Computed values

luzonite-type In0.25Ga0.75N / GFN1-xTB (tight binding) / E_mix (ref. GaN and InN, both F-43m): -50.90 meV/atom